First-principles data

r2SCAN with HSE06 band edges predicts that the Ga2AsSb(001)–W interface (remark: this method failed a lab check: a barrier's change between two contacts on one III–V crystal; this method failed a lab check: a barrier's change between two nitrides or other such compounds on Si or Ge) has a barrier height ΦBn of 0.170 eV and a barrier height ΦBp of 0.242 eV.

r2SCAN+rVV10 with HSE06 band edges gives the Co2MnSi(110)/KZnF3(110) contact (remark: this method failed a lab check: a barrier's change between two metals on one substrate) a barrier height ΦBn of 1.59 eV and a barrier height ΦBp of 4.79 eV.

r2SCAN+rVV10 with HSE06 band edges gives the Ti(0001)/rhombohedral LaAlO3(0001) contact, coincidence cell 3 (remark: this method failed a lab check: a barrier's change between two metals on one substrate) a barrier height ΦBn of 0.836 eV and a barrier height ΦBp of 4.41 eV.

r2SCAN+rVV10 with HSE06 band edges gives I4/mmm In(110) on Fm-3m LiBr(100) (remark: this method failed a lab check: a barrier's change between two metals on one substrate) a barrier height ΦBn of 2.86 eV and a barrier height ΦBp of 3.27 eV.

r2SCAN+rVV10 with HSE06 band edges predicts that the Ta(100)/InF3(11-20) contact (remark: this method failed a lab check: a barrier's change between two metals on one substrate) has a barrier height ΦBn of 0.811 eV and a barrier height ΦBp of 5.63 eV.

r2SCAN+rVV10 with HSE06 band edges predicts that the TaGe2(10-11)/AlN(10-10) contact, coincidence cell 2 (remark: this method failed a lab check: a barrier's change between two metals on one substrate) has a barrier height ΦBn of 2.62 eV and a barrier height ΦBp of 3.02 eV.

r2SCAN with HSE06 band edges gives HfC on ZnSe(001) (remark: this method failed a lab check: a barrier's change between two contacts on one III–V crystal; this method failed a lab check: a barrier's change between two nitrides or other such compounds on Si or Ge) a barrier height ΦBn of 0.667 eV and a barrier height ΦBp of 1.62 eV.

r2SCAN+rVV10 with HSE06 band edges predicts that the Al(110)/cubic GaN(110) contact (remark: this method failed a lab check: a barrier's change between two metals on one substrate) has a barrier height ΦBn of 0.701 eV and a barrier height ΦBp of 2.30 eV. Measurements on Al on GaN find a Schottky barrier for electrons of 0.8 eV (chemically cleaned, air-exposed surface, SXPS) and a Schottky barrier for holes of 2.5 eV (p-type, chemically cleaned, air-exposed, SXPS).

r2SCAN+rVV10 with HSE06 band edges predicts that Ir(001)/HfSiO4(100) (zircon structure) has a barrier height ΦBn of 3.13 eV.

r2SCAN+rVV10 with HSE06 band edges predicts that Fm-3m HfC(100) on P42/mnm RuIn3(100) (remark: this method failed a lab check: a barrier's change between two metals on one substrate) has a barrier height ΦBn of 0.257 eV and a barrier height ΦBp of 0.303 eV.

r2SCAN+rVV10 with HSE06 band edges predicts that monolayer GaS on TaSe2 (remark: this method failed a lab check: a barrier's change between two contacts, against spectra) has a barrier height ΦBn of 1.90 eV and a barrier height ΦBp of 1.38 eV.

r2SCAN+rVV10 with HSE06 band edges gives the Hf(10-10)/B6P(10-11) contact (remark: this method failed a lab check: a barrier's change between two metals on one substrate) a barrier height ΦBn of 0.866 eV and a barrier height ΦBp of 2.34 eV.

r2SCAN+rVV10 with HSE06 band edges predicts that P4/mmm FePd(100) on F-43m ZnS(110) (remark: this method failed a lab check: a barrier's change between two metals on one substrate) has a barrier height ΦBn of 1.30 eV and a barrier height ΦBp of 2.10 eV.

r2SCAN+rVV10 with HSE06 band edges predicts that Ni(001)/ZrO2(210) (polar orthorhombic hafnia structure) has a barrier height ΦBn of 1.81 eV. In experiments on Ni on ZrO2, the Schottky barrier for electrons is 3.2 eV (ALD film on (100) Si, internal photoemission).

r2SCAN with HSE06 band edges predicts that the Si(110)–Ti5Si3 interface has a barrier height ΦBn of 0.316 eV and a barrier height ΦBp of 0.803 eV.

r2SCAN with HSE06 band edges gives the CdS(0001)–Hf interface (remark: this method failed a lab check: a barrier's change between two contacts on one III–V crystal; this method failed a lab check: a barrier's change between two nitrides or other such compounds on Si or Ge) a barrier height ΦBn of -0.334 eV and a barrier height ΦBp of 2.50 eV.

r2SCAN+rVV10 with HSE06 band edges predicts that Pm-3m LaPd3(100) on Fm-3m SrS(100) (remark: this method failed a lab check: a barrier's change between two metals on one substrate) has a barrier height ΦBn of 0.755 eV and a barrier height ΦBp of 2.66 eV.

r2SCAN+rVV10 with HSE06 band edges predicts that the 1L WSe2/AuIn2(111) interface (remark: this method failed a lab check: a barrier's change between two contacts, against spectra) has a barrier height ΦBn of 0.760 eV and a barrier height ΦBp of 0.989 eV.

r2SCAN+rVV10 with HSE06 band edges gives the 1L antimonene/Pb(111) interface (remark: this method failed a lab check: a barrier's change between two contacts, against spectra) a barrier height ΦBn of 0.660 eV and a barrier height ΦBp of 0.809 eV.

r2SCAN+rVV10 with HSE06 band edges gives P42/mnm RuO2(100) on P42/mnm ZnSb2O6(100), fit 3 (remark: this method failed a lab check: a barrier's change between two metals on one substrate) a barrier height ΦBn of 0.103 eV and a barrier height ΦBp of 2.71 eV.

r2SCAN+rVV10 with HSE06 band edges gives the Ti2AlC(0001)/B4C(010) contact (remark: this method failed a lab check: a barrier's change between two metals on one substrate) a barrier height ΦBn of 2.33 eV and a barrier height ΦBp of 1.45 eV.

r2SCAN+rVV10 with HSE06 band edges gives the HfN(100)/BeO(11-20) contact (remark: this method failed a lab check: a barrier's change between two metals on one substrate) a barrier height ΦBn of 4.19 eV and a barrier height ΦBp of 5.40 eV.

r2SCAN+rVV10 with HSE06 band edges gives the Yb3Si5(10-10)/Li2S(111) contact (remark: this method failed a lab check: a barrier's change between two metals on one substrate) a barrier height ΦBn of 2.31 eV and a barrier height ΦBp of 2.02 eV.

r2SCAN+rVV10 with HSE06 band edges predicts that the Ag(111)/tetragonal HfO2(001) contact (remark: this method failed a lab check: a barrier's change between two metals on one substrate) has a barrier height ΦBn of 1.64 eV and a barrier height ΦBp of 4.67 eV.

r2SCAN+rVV10 with HSE06 band edges predicts that Im-3m K(110) on Fm-3m MgO(100), fit 2 (remark: this method failed a lab check: a barrier's change between two metals on one substrate) has a barrier height ΦBn of 2.35 eV and a barrier height ΦBp of 4.34 eV.

r2SCAN+rVV10 with HSE06 band edges gives the Th(100)/orthorhombic BaTiO3(100) contact (remark: this method failed a lab check: a barrier's change between two metals on one substrate) a barrier height ΦBn of 0.278 eV and a barrier height ΦBp of 3.24 eV.

r2SCAN+rVV10 with HSE06 band edges gives Im-3m Mo(100) on Fm-3m CaO(100) (remark: this method failed a lab check: a barrier's change between two metals on one substrate) a barrier height ΦBn of 1.24 eV and a barrier height ΦBp of 4.07 eV.

r2SCAN+rVV10 with HSE06 band edges gives Fm-3m Al(111) on P63/mmc WSe2(0001) (remark: this method failed a lab check: a barrier's change between two metals on one substrate) a barrier height ΦBn of 0.631 eV and a barrier height ΦBp of 0.785 eV.

r2SCAN with HSE06 band edges predicts that VGe2 on Si(110) has a barrier height ΦBn of 0.333 eV and a barrier height ΦBp of 0.786 eV.

r2SCAN+rVV10 with HSE06 band edges gives the 1L PtSe2/Ga(010) interface (remark: this method failed a lab check: a barrier's change between two contacts, against spectra) a barrier height ΦBn of 0.881 eV and a barrier height ΦBp of 0.861 eV.

r2SCAN+rVV10 with HSE06 band edges gives RuAl(110) on YAlO3(100) (orthorhombic perovskite structure) a barrier height ΦBn of 3.05 eV.

r2SCAN+rVV10 with HSE06 band edges predicts that P63/mmc V2AlC(0001) on P63/mmc LiNbO2(0001) (remark: this method failed a lab check: a barrier's change between two metals on one substrate) has a barrier height ΦBn of 2.19 eV and a barrier height ΦBp of 0.171 eV.